First-principles data

Hg₂AlGa₃Se₄Te₄ in C2 by HSE06 => formation energy per atom -0.54 eV per atom